Simulation summary

Formula  Space group  Case  Theory  Result
PtPdSi2  Pmc21  -2% uniaxial strain along [001]  DFT (r2SCAN)  density of states within about 0.2 eV of the Fermi energy 0.234 states/eV per atom; E(ε) − E(0) 4.186 meV per atom; longitudinal stress in uniaxial tension (+) or compression (−) -4.496 GPa
Cu4KSe3  P4/mmm  -  DFT (PBEsol)  density of states within about 0.2 eV of the Fermi energy 0.365 states/eV per atom
GeIrPdSi  Pmn21  -  DFT (PBEsol)  density of states within about 0.2 eV of the Fermi energy 0.188 states/eV per atom
fcc copper  -  -  DFT-LDA  density of states within about 0.2 eV of the Fermi energy 0.288 states/eV per atom; average Fermi velocity 11.11 10⁵ m/s